Calculated properties

At the r²SCAN+rVV10 level, Cs3PaS8 in I-42m, No. 121 shows an electron effective mass for density of states calculations of 14 m₀, an effective DOS Nc (T = 300 K) of 1.4e+21 per cm³, an energy distance from the lowest conduction band to the next of 0.00 eV, a hole effective mass mp* of 2.0 m₀, a mh* (DOS) of 2.9 m₀ and a valence band effective density of states Nv at 300 K of 1.3e+20 per cm³.
According to DFT-r2SCAN, Ti4HgCdN2 in P-6m2, No. 187 has a mean atoms-in-molecules (AIM) basin volume for Ti of 10.3 Å3, a mean atoms-in-molecules (AIM) basin volume for Hg of 24.7 Å3, a mean atoms-in-molecules (AIM) basin volume for Cd of 24.2 Å3 and a mean atoms-in-molecules (AIM) basin volume for N of 11.8 Å3.
According to DFT-r2SCAN, MoCr2C in Cmcm, No. 63 has a formation enthalpy of 0.08 eV atom⁻¹.
At the DFT-r2SCAN level, Sr2ZnIn8 in P4/mmm shows a second-order elastic constant C11 of 60.9 GPa, a second-order elastic constant C12 of 26.0 GPa, a second-order elastic constant C13 of 29.1 GPa, a second-order elastic constant C33 of 62.0 GPa, a second-order elastic constant C44 of 18.7 GPa and a second-order elastic constant C66 of 20.2 GPa.
According to DFT-r2SCAN, Pd2V3TeS6 in P-62m, No. 189 has a theoretical band gap with SOC of 0.00 eV.
According to r²SCAN+rVV10, C7H6MnN4O2 in P2_1/c, No. 14 has a formation enthalpy of -0.27 eV atom⁻¹.
According to r²SCAN+rVV10, Sr4AsPCl2 in P2/m, No. 10 has an electron effective mass for density of states calculations of 1.0 m₀, an effective DOS Nc (T = 300 K) of 2.7e+19 per cm³, an energy distance from the lowest conduction band to the next of 0.00 eV, a hole effective mass mp* of 2.1 m₀, a mh* (DOS) of 3.0 m₀ and a valence band effective density of states Nv at 300 K of 1.3e+20 per cm³.
According to DFT-r2SCAN, SrY4Zn5 in P4/mmm, No. 123 has an ε1 at 633 nm of 0.74 and an imaginary relative permittivity (2nk) at 633 nm of 17.